Calculated properties

[r2SCAN ΔSCF on HSE06 geometries] a-Hf0.5Zr0.5O2 on a-SiO2, Zr atom (bonded to 6 O at 2.03 to 2.49 Å; 3.9 Å from the defect's centre; 6.0 Å into the amorphous Hf0.5Zr0.5O2 from the interface) at interstitial H (charge +2; spin moment 1 μB; 5.0 Å into the amorphous Hf0.5Zr0.5O2 from the interface) in a stack (remark: atoms' shifts narrowly missed their lab check; one small model of the interface; the mean of any spin-split line): ΔBE(Zr 3d) vs. the interior mean of defect-free amorphous Hf0.5Zr0.5O2 = 0.48 eV